Computed values

HSE06 on r2SCAN geometries predicts that a Ga atom (bonded to 5 O; 3.71 Å from the defect) at an O vacancy holding one H (charge -1; as H on metal; the missing O was bonded to 3 In and 1 Zn; nearest metals Zn at 1.6 Å, In at 2.0 Å, In at 2.3 Å, In at 2.5 Å and Ga at 3.6 Å) in InGaZnO4 in the amorphous phase (remark: such values missed their lab check; a learned potential made the glass; metals trap two of the electrons, and in HSE06 such forms are almost never as stable as charge +1) has a quadrupole interaction constant C_Q of the ⁷¹Ga nucleus of -12.3 MHz. r2SCAN+rVV10 predicts that the reaction O-H* + Si(nPr)(OMe)3 → O-Si(nPr)(OMe)2* + MeOH (Si(nPr)(OMe)3 = trimethoxy(propyl)silane) on m-ZrO2(-111) hydroxylated with 4.5 bridging OH nm⁻² (1.33 nm² supercell) (remark: not checked against measurements) has a reaction energy to the adsorbed products, relative to the separated reactants of -2.02 eV, an energy of the separated products relative to the separated reactants of -1.12 eV and an energy of desorption of the volatile product of 0.90 eV. optB88-vdW//rev-vdW-DF2 predicts that CH3C(C)CHC(C)CH3 on O/Ru(0001) at an O precoverage of 3.9 atoms/nm² (surface cell area 1.02 nm²) (remark: the same calculation in rev-vdW-DF2 missed its lab check on clean surfaces) has a formation energy relative to CH4(g) and H2(g) of 5.53 eV and a change in adsorption energy relative to the clean surface (positive = weaker binding) of 0.74 eV. a mean-field microkinetic model on rev-vdW-DF2 (worse than guessing on published processes) gives thermal ALD of TiSi2 on Si-terminated C49-TiSi2(021) (axes a < c < b) from Ti(N(CH3)2)4, then Si2H6 (doses: 10 Pa for 2 s then 100 Pa for 10 s, with 5 s purges) (remark: this model missed its lab check; the model has no sink for the precursor's carbon, so any that stays limits growth; no growth of TiSi2, with solid SiC favoured; that may be false, as this functional puts deposition too far uphill) a net growth per cycle of silicon at a deposition temperature of 400 °C of 0.00 atoms/nm² and a net growth per cycle of titanium at a deposition temperature of 400 °C of 0.00 atoms/nm². HSE06 on r2SCAN geometries gives an O atom (bonded to 2 In and 1 Zn at 1.98 to 2.09 Å) in amorphous 2:1:1 indium-gallium-zinc oxide (pristine, quenched model 2) (remark: such values missed their lab check; a learned potential made the glass) a ¹⁷O quadrupolar coupling constant C_Q of 3.99 MHz. r2SCAN+rVV10 predicts that the band of the bend of CH bonded to two C (the 4th highest in wavenumber of 7 such; 2 modes per cell) at the reacting site after the step O-H* + SiPh(OMe)3 → O-SiPh(OMe)2* + MeOH on α-cristobalite SiO2(101) with 4.9 single silanols per nm² (1.6 nm² cell) (remark: such values missed their lab check in r2SCAN+rVV10; the product may have lower forms) has a ν̃_harm of the band's lowest-wavenumber component of 994 cm⁻¹ and a highest harmonic frequency in the band of 1020 cm⁻¹. DFT (r2SCAN) gives Ni on Si's site in 3C-SiC (F-43m) a Bader charge of the Ni atom in charge state +2 of 0.74 e, a Bader charge of the Ni atom in charge state +1 of 0.75 e, a Bader charge of the Ni atom in charge state 0 of 0.77 e and a Bader charge of the Ni atom in charge state -1 of 0.80 e. HSE06 on r2SCAN geometries predicts that a Zn atom (bonded to 4 O; 3.84 Å from the defect) at interstitial H (charge -1; as H on metal; nearest metals Zn at 1.5 Å, In at 2.0 Å, In at 3.3 Å, Zn at 3.6 Å and In at 3.7 Å) in amorphous 1:1:2 indium-gallium-zinc oxide (remark: such values missed their lab check; a learned potential made the glass; usually not the lowest form at this charge; includes a lasting rearrangement of the glass) has a ⁶⁷Zn quadrupole coupling C_Q (eQV_zz/h) of 19.5 MHz. DLPNO-CCSD(T)/CBS//B3LYP-D4 plus ωB97M-V/SMD solvation gives H2O + Si(OSiH3)3(OP(O)(OH)2) → Si(OH)(OSiH3)2(OP(O)(OH)2) + SiH3(OH) (in aqueous solution) (solutes in molecular (undissociated) form, 1 M in pure water, implicit solvation only) (remark: checked against only a few measurements) a Gibbs free energy of reaction at 25 °C of 3.5 kJ/mol. optB88-vdW//r2SCAN+rVV10 predicts that the reaction Co(CO)3(NO) → O* + C3CoNO3* on clean Cu(111) surface (0.88 nm² supercell) (remark: not checked against measurements) has a reaction energy from the separated reactants to the adsorbed products, with the surface annealed of -1.26 eV. B2GP-PLYP-D3(BJ)//ωB97X-D3(BJ) gives the electron-attachment-induced fragmentation of vapor-phase SiFClI into SiFCl⁻ and neutral I (remark: not checked against measurements) a 0 K thermochemical threshold energy of 0.59 eV. scalar-relativistic ωB97M-V gives the isolated neutral Os–Os diatomic system (lowest electronic state found, relative to the separated-atom limit) (remark: not checked against measurements; lacks spin-orbit coupling, which matters here) an energy relative to the separated atoms at R = 1.1 Å of 175.2 eV, an energy relative to the separated atoms at R = 1.2 Å of 104.8 eV, an energy relative to the separated atoms at R = 1.3 Å of 61.65 eV, an energy relative to the separated atoms at R = 1.4 Å of 35.02 eV, an energy relative to the separated atoms at R = 1.5 Å of 18.84 eV and an energy relative to the separated atoms at R = 1.6 Å of 9.147 eV.